Calculated properties

crystal	space group	functional	result
C₈H₆BrCl₃O	P-1, no. 2	r2SCAN+rVV10	density of states effective mass for electrons 2.5 m0; effective density of states in the conduction band at 300 K 9.9e+19 cm^-3; energy distance from the lowest conduction band to the next 0.07 eV; valence-band hole effective mass 5.7 m0; m*_DOS,h 6.1 m0; effective density of states in the valence band at 300 K 3.8e+20 cm^-3
As1 Br1 Cs4	C2/c, no. 15	r2SCAN+rVV10	density of states effective mass for electrons 0.25 m0; effective density of states in the conduction band at 300 K 3.1e+18 cm^-3; energy distance from the lowest conduction band to the next 1.10 eV; valence-band hole effective mass 6.2 m0; m*_DOS,h 9.3 m0; effective density of states in the valence band at 300 K 7.2e+20 cm^-3
Ag2 Ce1 F8 Sr1	Pmmm, no. 47	DFT (r2SCAN)	density of states effective mass for electrons 21 m0; effective density of states in the conduction band at 300 K 2.4e+21 cm^-3; energy distance from the lowest conduction band to the next 0.05 eV; valence-band hole effective mass 14 m0; m*_DOS,h 18 m0; effective density of states in the valence band at 300 K 1.9e+21 cm^-3
Cr1 Mg1 Mn1 S4	C2/c, no. 15	DFT (r2SCAN)	density of states effective mass for electrons 0.79 m0; effective density of states in the conduction band at 300 K 1.8e+19 cm^-3; CB1–CB2 separation within the CBM spin channel 0.91 eV; valence-band hole effective mass 1.1 m0; m*_DOS,h 1.9 m0; effective density of states in the valence band at 300 K 6.7e+19 cm^-3
Ca1 Cl9 Pb2 Rb3	P-3m1, no. 164	r2SCAN+rVV10	density of states effective mass for electrons 0.83 m0; effective density of states in the conduction band at 300 K 1.9e+19 cm^-3; energy distance from the lowest conduction band to the next 0.00 eV; valence-band hole effective mass 0.72 m0; m*_DOS,h 0.67 m0; effective density of states in the valence band at 300 K 1.4e+19 cm^-3
Li2Ni3TeO8	C2/m	r2SCAN+U	density of states effective mass for electrons 5.3 m0; effective density of states in the conduction band at 300 K 3.1e+20 cm^-3; CB1–CB2 separation within the CBM spin channel 0.21 eV; valence-band hole effective mass 3.0 m0; m*_DOS,h 4.1 m0; effective density of states in the valence band at 300 K 2.1e+20 cm^-3
C₂₀H₁₆FeN₆O₁₀	P-1, no. 2	r2SCAN+rVV10	density of states effective mass for electrons 3.1 m0; effective density of states in the conduction band at 300 K 1.4e+20 cm^-3; CB1–CB2 separation within the CBM spin channel 0.12 eV; energy separation to the opposite-spin conduction band minimum 0.04 eV; m*_DOS,h 12 m0; effective density of states in the valence band at 300 K 1e+21 cm^-3
Br3 Cs1 Mg1	P6₃/mmc, no. 194	r2SCAN+rVV10	density of states effective mass for electrons 0.31 m0; effective density of states in the conduction band at 300 K 4.4e+18 cm^-3; energy distance from the lowest conduction band to the next 0.83 eV; valence-band hole effective mass 1.5 m0; m*_DOS,h 1.4 m0; effective density of states in the valence band at 300 K 4.3e+19 cm^-3
Bi1 K1 Rb2	P6₃/mmc, no. 194	r2SCAN+rVV10	density of states effective mass for electrons 0.11 m0; effective density of states in the conduction band at 300 K 9.7e+17 cm^-3; energy distance from the lowest conduction band to the next 1.99 eV; valence-band hole effective mass 3.0 m0; m*_DOS,h 8.9 m0; effective density of states in the valence band at 300 K 6.6e+20 cm^-3
Cs1 F6 Sb1	R-3m, no. 166	DFT (r2SCAN)	density of states effective mass for electrons 0.85 m0; effective density of states in the conduction band at 300 K 2e+19 cm^-3; energy distance from the lowest conduction band to the next 4.39 eV; valence-band hole effective mass 6.3 m0; m*_DOS,h 6.0 m0; effective density of states in the valence band at 300 K 3.6e+20 cm^-3
Ba1 P4 Te2	Pnma, no. 62	r2SCAN+rVV10	density of states effective mass for electrons 0.59 m0; effective density of states in the conduction band at 300 K 1.2e+19 cm^-3; energy distance from the lowest conduction band to the next 0.02 eV; valence-band hole effective mass 0.71 m0; m*_DOS,h 2.0 m0; effective density of states in the valence band at 300 K 7.4e+19 cm^-3
CsNpSeS	P-3m1	r2SCAN+rVV10	density of states effective mass for electrons 0.60 m0; effective density of states in the conduction band at 300 K 1.2e+19 cm^-3; CB1–CB2 separation within the CBM spin channel 0.25 eV; energy separation to the opposite-spin conduction band minimum 0.44 eV; valence-band hole effective mass 0.79 m0; m*_DOS,h 1.2 m0